Simulation summary

C34H44 in P-1, triclinic / r2SCAN+rVV10 / elastic constant (C45): 1.8 GPa / elastic constant (C46): 1.3 GPa / elastic constant (C56): 1.5 GPa
orthorhombic O12P2WZr2 / DFT-r2SCAN / hole mass (along a): 9.4 m_e / hole mass (along b): 9.9 m_e / hole mass (along c): 25 m_e